Q: What does ωB97M-V//ωB97X-D3(BJ) give for gaseous V(NHMe)3 (name: tris(methylamido)vanadium) (remark: not checked against measurements)?
A: The adiabatic EA is 0.48 eV.

Q: What does HSEsol give for a hafnium atom occupying an yttrium lattice site next to a vacancy on the oxygen sublattice in bixbyite Y2O3 (most favourable atomic arrangement for each defect charge) (remark: not checked against measurements)?
A: The ε(0/-1) − E_v is 5.39 eV, the ∂(ε(0/-1) − E_VBM)/∂P is 27 meV/GPa and the pressure coefficient of E_C − ε(0/-1) is 0 meV/GPa.

Q: What does B2GP-PLYP-D3(BJ)//ωB97X-D3(BJ) give for gaseous RhCp(CO)(thf) (name: carbonyl(cyclopentadienyl)(tetrahydrofuran)rhodium) (remark: not checked against measurements; lacks the spin-orbit correction)?
A: The VDE (anion optimizes to a loose complex of fragments) is 2.34 eV.

Q: What does RPBE at r2SCAN's lattice give for a silver atom occupying a zinc lattice site next to a lithium interstitial in wurtzite ZnO [P6_3mc] (Cs geometry, charge q = +1)?
A: The interatomic distance d_Li–O from the defect Li, averaged over 2 adjacent O atoms is 1.850 Å.

Q: What does HSE06 hybrid DFT give for the oxygen-vacancy–sulfur complex near the interface of a-Al2O3-capped β-Ga2O3(-201) (at a depth of 1.1 Å in amorphous Al2O3 from interface 1) (remark: one site in one model)?
A: The net magnetic moment (spin only) in charge state +2 is 0.00 μB, the S–O bond length, the shortest bond of the S atom, in charge state +2 is 1.641 Å and the IAO atomic charge of S for the defect in charge state +2 is 0.33 e.

Task: estimate the rev-vdW-DF2 result for Fe3(CO)9S2 as a crystalline solid (molecular solid, space group: P-1, formula units per primitive cell: 2).
Answer: density 2.251 g cm⁻³ and lowest zone-center optical phonon frequency 28 1/cm

Q: What does DD-RSH-CAM give for Ni on C's site in Si2CN4 [Aea2] (remark: this charge state isn't settled)?
A: The nearest-neighbour distance d_NN of Ni (neighbour: N), charge +2 is 1.85 Å, the Ni dopant offset from the lattice site at q = +2 is 1.50 Å, the nearest-neighbour distance d_NN of Ni (neighbour: N), charge +1 is 1.81 Å, the Ni dopant offset from the lattice site at q = +1 is 1.38 Å, the nearest-neighbour distance d_NN of Ni (neighbour: N), charge 0 is 1.81 Å and the Ni dopant offset from the lattice site at q = 0 is 1.11 Å.

Q: What does transition-state theory on PBEsol give for a single Sb adatom on monolayer WS2 (remark: the same calculation in r2SCAN+rVV10 missed its lab check on barriers; a closer site of lower spin may have been missed; the prefactor is assumed, and may be tenfold off; only a scale, as the barrier is under 3 kT)?
A: The per-path rate constant for hopping in the lowest-barrier direction at 25 °C is 1.8e+12 s⁻¹, the per-path rate constant for hopping in the lowest-barrier direction at 100 °C is 2.9e+12 s⁻¹, the per-path rate constant for hopping in the lowest-barrier direction at 250 °C is 5.4e+12 s⁻¹ and the per-path rate constant for hopping in the lowest-barrier direction at 400 °C is 8.1e+12 s⁻¹.

Task: estimate the r2SCAN meta-GGA result for a fluorine atom occupying an antimony lattice site in ordered AlSb0.125As0.875 [F-43m] (atomically ordered alloy).
Answer: nearest-neighbour distance d_NN of F (neighbour: Al), charge +2 1.91 Å, F dopant offset from the lattice site at q = +2 0.90 Å, nearest-neighbour distance d_NN of F (neighbour: Al), charge 0 1.87 Å and F dopant offset from the lattice site at q = 0 1.28 Å

Task: estimate the HISS result for a selenium substitutional in cubic diamond (C) (net spin moment: 0 μB for charge 0, 1 μB for charge -1, metastable defect configuration for charge 0).
Answer: configuration coordinate displacement ΔQ for the 0/-1 transition 0.82 amu^½ Å and largest atom displacement on changing charge state, 0/-1 0.11 Å

Q: What does DD-RSH-CAM give for a platinum atom occupying a beryllium lattice site in wurtzite BeO (remark: spin-orbit coupling matters here, and is left out; less sure for a partly filled d or f shell; the host's gap may be too wide)?
A: The ε(+2/+1) − E_v is 2.95 eV, the E_c − ε(+2/+1) is 8.72 eV, the ε(+1/0) − E_v is 4.62 eV, the E_c − ε(+1/0) is 7.04 eV, the ε(0/-1) − E_v is 5.98 eV and the E_c − ε(0/-1) is 5.69 eV.

Q: What does LDA on r2SCAN+rVV10 geometries give for a shorted parallel-plate capacitor made of (0001)-oriented WZ AlN and (111)-oriented, titanium-terminated TiN electrodes (8 cation planes thick, rock-salt TiN strained to fit the film, abrupt single-domain model, with 1/3 N added for each outermost cation at its top interface, polarized away from the top interface) (remark: not checked against measurements; includes any change in the interface's reconstruction)?
A: The ΔE vs. the stoichiometric interface (ref. N2, 0 K, uncorrected) is 0.44 eV per N added.

Task: estimate the r2SCAN meta-GGA result for Lu on Hf's site next to Lu on Hf's site in monoclinic HfO2 [P21/c] (net spin 1 μB at charge -1 and 0 μB at charge -2, in a metastable form at charge -1) (remark: one charge is never the lowest (negative U); the pair isn't bound at some charges; the host also self-traps holes; such energies were too low in their lab check).
Answer: vertical absorption energy for exciting a valence band electron to the defect at charge -1 0.61 eV

Q: What does HSE06 hybrid DFT give for a fluorine atom occupying an oxygen lattice site next to a nitrogen atom occupying an oxygen lattice site in theta-Al2O3 (charge -1, spin 1/2, on the O site with 3 Al at a mean 1.83 Å and the O site with 4 Al at a mean 1.93 Å, about C1 symmetry, nucleus: Al with 4 O at 1.78 to 1.85 Å, 2.6 Å from the atom with the most spin) (remark: this charge is never the stable one)?
A: The ²⁷Al quadrupolar coupling constant is 4.49 MHz, the η_EFG is 0.74, the Voronoi spin population of the atom is 0.206 electrons, the s contribution to the site's PAW-sphere spin magnetisation is 0.026 electrons, the l = 1 component of the spin population in the atom's PAW sphere is 0.035 electrons and the d-orbital spin population in the atom's PAW sphere is 0.017 electrons.

Q: What does HSE06 on r2SCAN geometries give for the nitrogen vacancy at a perfect basal screw dislocation in GaN [P6_3mc] (Burgers vector 1/3⟨11-20⟩, line along ⟨11-20⟩, core structure: shuffle set, in the middle of a six-membered ring, one defect per 12.7 Å of line) (remark: not checked against measurements)?
A: The stable q (core site, E_F − E_V = E_g/2) is 1 e, the equilibrium charge state q in the bulk for E_F = E_VBM + E_g/2 is 1 e, the +3/+1 charge-state transition energy at the dislocation core, referenced to the bulk valence band edge is 0.63 eV, the +1/-1 charge-state transition energy at the dislocation core, referenced to the bulk valence band edge is 2.52 eV, the bulk defect level (+3/+1) above E_v is 0.44 eV and the bulk defect level (+1/0) above E_v is 3.11 eV.

Q: What does LAK on r2SCAN geometries give for a Ga atom (bonded to 4 O; to 5 O without the defect; 2.47 Å from the defect) at an O vacancy (charge +2; the missing O was bonded to 4 Ga; nearest metals Ga at 2.1 Å, Ga at 2.2 Å, Ga at 2.3 Å, Ga at 2.5 Å and Ga at 3.4 Å) in amorphous Ga2O3 (remark: such values missed their lab check; a learned potential made the glass)?
A: The ⁷¹Ga quadrupolar coupling constant C_Q is -22.3 MHz.